Calculated properties

Task: estimate the r2SCAN result for hydrogen interstitial (H_i) in amorphous In-Ga oxide with In:Ga = 1:5 (mean over samples) (remark: a learned potential made the glass; not checked against measurements; the RPA puts such levels lower in energy).
Answer: charge transition level ε(+1/-1) below the CBM using the lowest-energy site of each charge state (-1 state restricted to the hydride) -0.70 eV and energy of the conduction band minimum relative to the (+1/-1) transition level, between each charge state's most favourable site -0.56 eV

Task: estimate the r²SCAN-D4//ωB97X-D3(BJ) result for gaseous Rh(Me-amd)2⁺ (singlet, cation of: bis(N,N'-dimethylacetamidinato)rhodium) (remark: a ground state's spin is unsure).
Answer: singlet–triplet electronic energy gap (ET − ES) 0.16 eV

Task: estimate the DD-PBE0 result for an O vacancy in amorphous In-Ga-Zn oxide (In:Ga:Zn = 1:3:6) (154-atom sample no. 3) (remark: a learned potential made the glass; not checked against measurements; the highest saddle's energy is only estimated).
Answer: migration energy for long-range transport measured from the global-minimum site, charge state +2 1.55 eV

Q: What does PBEsol ΔSCF on r²SCAN+rVV10 geometries give for a C atom (bonded to 3 H and C; one of 2 alike) of intact adsorbed HNEt2 on CoSi2(111) without adsorbates, its outer trilayer consisting of one Co plane between two Si planes (adsorbate coverage of 0.91 per nm²) (remark: its lab check passed, but had no case like this; the hole is probably overscreened in this small cell)?
A: The C 1s XPS peak position on a Fermi-referenced binding-energy scale calibrated with one measured line is 285.32 eV.

Q: What does r²SCAN+rVV10 give for Cl-passivated Si0.5Ge0.5(100)-2×1 (1 Cl/dimer atom) at an added O coverage of 19.6 atoms nm⁻² (lateral cell area of 1.23 nm²) (remark: a rebuilt layer, which a real surface needn't reach; from a provisional projection; one random arrangement of the alloy)?
A: The ICOHP(O-Si), mean for added O bonded to 2 Si is -8.76 eV and the mean O-Si bond order (ICOBI) for added O bonded to 2 Si is 0.75.

Q: What does HSE06 give for a pair made of Si-site As and interstitial F (As_Si–F_i) in quartz (silica) in #154 (energetically preferred configuration in each charge state) (remark: the supercell may bias an open shell's anisotropy; it may have changed its form; not checked against measurements)?
A: The thermodynamic transition level ε(+1/0) relative to the valence band maximum at a hydrostatic volumetric strain of -1.5% is 0.167 eV.

Q: What does scalar-relativistic PBE0 give for an isolated Li⁰–K⁰ atom pair (lowest-energy electronic solution found, head-on encounter, energy as ECM) (remark: not checked against measurements)?
A: The minimum interatomic separation R_min in a collision at 1000 eV is 0.2437 Å and the minimum interatomic separation R_min in a collision at 3000 eV is 0.1282 Å.

Q: What does r2SCAN give for the bcc Mo(110) / Rh2Si-terminated MnP-type RhSi(101) junction (listed from the bottom up, matched at 8:2 surface cells, strained by up to 2.7%, each crystal's close-packed rows turned from the last one's by 4°) (remark: this method missed its lab check; an idealized interface)?
A: The work of adhesion between bottom Mo and top RhSi is 3.88 J/m2.

Q: What does rev-vdW-DF2 give for the reaction Ru(acac)3* + O* → Ru(CH3C(O)CHC(CH2)O)(acac)2* + OH* on Ru(0001) precovered with 5.0 O per nm² (1.59 nm² cell, acac: acetylacetonate) (remark: this method missed its lab check on clean surfaces' barriers)?
A: The energy barrier measured from the isolated adsorbed reactants is 1.05 eV.

Task: estimate the r2SCAN result for Si_i in amorphous Ta75Si25 (initially placed in the largest voids and relaxed, averaged over sites) (remark: a learned potential made the glass).
Answer: atoms-in-molecules (AIM) charge on Si at the saddle of the easiest diffusion jump -0.92 e, V_Bader(Si) at the lowest-barrier saddle point 16.4 Å^3, on-site magnetic moment of silicon at the saddle point of the lowest-activation-energy hop 0.0 μ_B and minimum Si–neighbour separation at the saddle point of the most facile hop 2.39 Å

Task: estimate the optB88-vdW//r²SCAN+rVV10 result for the reaction RuCpEt(CO)2 → Ru(C5H5)(CO)2* + Et* (RuCpEt(CO)2 = dicarbonyl(cyclopentadienyl)(ethyl)ruthenium) on a-HfO2 (6.7 OH/nm²) (lateral cell area: 1.19 nm²) (remark: r2SCAN+rVV10 missed its lab check on barriers; a lower path may exist; a structure isn't fully relaxed; one patch of a glass that a learned potential made; the saddle may be that of another motion).
Answer: barrier height measured from the adsorbed state 2.43 eV and transition-state level, with the zero of energy at the separated reactants 1.28 eV

Task: estimate the HSE06 result for wurtzite AlN co-doped with Ca (16.7% of cation sites) and Ti (16.7% of cation sites) (unstressed, disorder represented by a single Al32Ca8Ti8N48 quasirandom cell).
Answer: longitudinal acoustic velocity along c (open circuit) 8.76 km/s

Q: What does PBEsol give for the band of the antisymmetric Hf-Cl stretch of Cl bonded to Hf (2 modes per cell) at the reacting site after the step Si-H* + HfCl4 → Si-HfCl3* + HCl on H-terminated Si(111) (one H per surface Si atom) (lateral cell size 1.2 nm²) (remark: not checked against measurements; the product may have lower forms; rough, from few k-points)?
A: The absolute IR intensity A per cell (E ∥ surface, both directions summed) is 180 km/mol.

Task: estimate the r2SCAN result for hexagonal silicon nitride in #176 (β-Si3N4 type, under purely uniaxial compressive stress along [2-1-10]) (remark: the structure may change to another form before the highest stress; past the peak, where the crystal may have given way).
Answer: transverse strain ε_[0001] under an applied compressive strain of 26% 20.0 %

Task: estimate the r²SCAN+rVV10 result for a surface Mo atom (bonded to 10 Mo, and to F and N of the adsorbate; 0.1 Å above the adsorbate-free surface's top heavy atom) beside reacted NF3 (split into N (on Mo) and 3 × F (on Mo)) on bare (110)-oriented molybdenum surface (adsorbate coverage of 0.89 per nm²) (remark: other products may be lower).
Answer: minimum Mo–Mo bond length 2.64 Å, longest Mo-Mo bond distance 3.18 Å, substrate–adsorbate bond distance d(Mo–F) 2.26 Å and substrate–adsorbate bond distance d(Mo–N) 2.40 Å

Q: What does r2SCAN give for amorphous indium-gallium-zinc oxide with a cation ratio of In:Ga:Zn = 2:1:1 (remark: a learned potential made the glass)?
A: The fraction of In atoms with coordination number 4 is 4 %, the fraction of In atoms with coordination number 5 is 44 %, the fraction of In atoms with coordination number 6 is 51 % and the fraction of In atoms with coordination number 7 is 1 %.